Computed values

Calculations on Si2H6 adsorbed on α-cristobalite SiO2(101) with 4.9 Si-CH3 per nm² (coverage 0.61 per nm², intact) with r2SCAN+rVV10 (remark: not checked against measurements) yield an adsorption energy (negative if bound) of -0.26 eV. With rev-vdW-DF2, we obtain for the surface reaction CHCCHCHCHCHO* + O* ⟶ CHCCHCCHCHO* + OH* on the Ru(0001) slab (remark: not checked against measurements) a reaction energy (each species adsorbed separately) of 0.39 eV. With r²SCAN, we obtain for an In atom (bonded to 6 O at 2.17 to 2.45 Å) in amorphous 10:1:1 indium-gallium-zinc oxide (no defects, quench #4) (remark: such values missed their lab check, which had only other elements; a learned potential made the glass) a quadrupole coupling C_Q of ¹¹⁵In of -141 MHz and a field-gradient asymmetry η of 0.74. Calculations on the reaction HfCl4 → HfCl3* + Cl* at a full inhibitor layer of benzotriazole (bound by benzotriazole → C6H5N3*; 2.0 per nm²) on clean tungsten (110) surface (cell footprint 1.48 nm², gas pressure set to 10 Pa) with transition-state theory on rev-vdW-DF2//r2SCAN+rVV10 (remark: not checked against measurements; the product can fall back, so it assumes a further step that takes 1 s; with estimated vibrations) yield a log10 of the net rate per site in s⁻¹, ignoring competing reactions (150 °C) of 4.1, a log10 of the net rate per site in s⁻¹, ignoring competing reactions (250 °C) of 1.5 and a log10 of the net rate per site in s⁻¹, ignoring competing reactions (350 °C) of -0.9. With HISS + transition-state theory with r2SCAN prefactors, we obtain for low-density amorphous InGaZnO4 (mass density 5.53 g/cm³) containing an H_i defect (sample #4, 168 atoms) (remark: a learned potential made the glass; the activation energy is too high, to judge by measurements; corrected for the glass's own relaxation) a log10 of the defect's diffusivity in cm²/s (charge +1, at 100 °C) of -19.2, a log10 of the defect's diffusivity in cm²/s (charge +1, at 200 °C) of -15.5, a log10 of the defect's diffusivity in cm²/s (charge +1, at 300 °C) of -13.1 and a log10 of the defect's diffusivity in cm²/s (charge +1, at 400 °C) of -11.4. Calculations on octafluorocyclobutane adsorbed on Si(100)-(2×1), with one F on each dimer atom (molecular adsorption, coverage 0.85 nm⁻²) with r2SCAN+rVV10 yield a net Bader charge on the adsorbate of -0.01 e and a vacuum level shift on adsorption of -0.02 eV. With HSE06, we obtain for Ge-doped monoclinic Hf0.5Zr0.5O2 (P21/c) with 25% of cation sites substituted (fully relaxed Hf12Zr12Ge8O64 supercell, one special quasi-random structure) (remark: not checked against measurements; the monoclinic phase is strongly distorted) a mean optical permittivity of 4.31. With HSE06, we obtain for the Ti_Hf defect in monoclinic HfO2 (N↑ − N↓ equivalent to 1 μB at q = -1 and 2 μB at q = -2) a transition level above valence band (-1/-2) of 5.32 eV and a transition level below conduction band (-1/-2) of 0.40 eV. With r2SCAN+rVV10, we obtain for the ligand transfer F* + NbCl5 → Cl* + NbFCl4, which hands Cl to a top Al atom (originally bonded to 3 O and 3 F) on F-terminated α-Al2O3(0001) (15.3 F/nm²) (1.37 nm^2 surface supercell) (remark: this method missed its lab check on barriers; a surface atom is also pulled from its site; the product has a lower form; the products lie above the transition state; the saddle covers only part of the step) an overall barrier (largest rise from any state to a later one, desorption included) of 2.99 eV. Calculations on the Zn_Nb defect in ferroelectric LiNbO3 with r2SCAN with HSE06 band edges (remark: the carriers may be the host's own; a charge may not be stable; the host's gap is unsure; the carriers probably lie mostly on the host's atoms) yield a transition level above valence band (+3/+2) of 0.52 eV and a transition level below conduction band (+3/+2) of 4.51 eV. With r2SCAN+rVV10, we obtain for the reaction Ru(CO)3(tmm·H)* + H2 → RuH(CO)3(tmm·H)* + H* (with that H on an atom that held the fragment, and then RuC7H8O3 leaves to the gas) on amorphous TiO2 (4.1 OH per nm²) with Ru(tmm)(CO)3 chemisorbed as O-Ru(CO)3(tmm·H)* via H transfer from O-H* to the tmm ligand (simulation cell cross-section 1.46 nm²) (remark: not checked against measurements; a lower path may exist; one patch of a glass that a learned potential made) an activation barrier (from the adsorbed state) of 1.21 eV and a transition-state energy (relative to the separated reactants) of 1.11 eV. With r2SCAN on HSE06 geometries, we obtain for the Si_Zr defect in monoclinic ZrO2 [#14] (charge +1, spin 1/2, about C1 symmetry, nucleus: O with 2 Zr at 2.08 to 2.12 Å and 1 O at 2.38 Å, with the most spin) (remark: in a test radical the isotropic part was over 25% off the all-electron value) an isotropic ¹⁷O hyperfine coupling a of -89.1 MHz and an axial ¹⁷O hyperfine coupling b (A∥ = a + 2b) of -115 MHz. With transition-state theory on rev-vdW-DF2//r2SCAN+rVV10, we obtain for MoO2Cl2 adsorbed on a full inhibitor layer of hexanethiol (bound by HexSH → C6H13* + S* + ½ H2; 2.6 per nm²), less one molecule per cell, on clean molybdenum (110) surface (cell footprint 1.54 nm², gas pressure set to 10 Pa) (remark: not checked against measurements; the inhibitors move aside, over an unknown barrier; with estimated vibrations) a log10 of the equilibrium fractional coverage by the intact molecule, ignoring reactions (400 °C) of 0.0. With PBEsol, we obtain for tetragonal (P42/nmc) ZrO2 with Y on 3.12% of the cation sites and F on 1.56% of the anion sites (stress-free, one quasi-random Zr31YO63F cell) (remark: not checked against measurements) a mean optical permittivity of 5.51. Calculations on the gas-phase reaction BCl2(NHiPr) → BHCl2 + HN=CMe2 with r2SCAN-D4//PBE0-D3(BJ) (remark: not checked against measurements) yield a reaction enthalpy at 298 K of 213.8 kJ/mol. Calculations on an isolated neutral Ge–Au atom pair (lowest electronic state found, classical scattering, repulsive part of the potential, vs. center-of-mass energy) with scalar-relativistic r2SCAN (remark: not checked against measurements) yield a momentum-transfer cross section (at 100 eV) of 4.73 Å², a momentum-transfer cross section (at 300 eV) of 3.12 Å², a momentum-transfer cross section (at 1000 eV) of 1.76 Å² and a momentum-transfer cross section (at 3000 eV) of 0.978 Å². Calculations on OC(O)CFO(ads) → OC(O)CO(ads) + F(ads) on the Cu(111) surface with rev-vdW-DF2 (remark: not checked against measurements) yield a reaction energy (each species adsorbed separately) of 0.54 eV. With HSE06, we obtain for Pt1 Sn1 Y1 [#62] (at the r2SCAN equilibrium geometry, lattice constants ordered b < a < c) a product ρλ of resistivity and mean free path (constant mean free path, along a) of 24.6 ×10⁻¹⁶ Ω m², a product ρλ of resistivity and mean free path (constant mean free path, along b) of 12.7 ×10⁻¹⁶ Ω m², a product ρλ of resistivity and mean free path (constant mean free path, along c) of 25.5 ×10⁻¹⁶ Ω m² and a product ρλ of resistivity and mean free path (constant mean free path, from the conductivity's mean over directions) of 18.9 ×10⁻¹⁶ Ω m².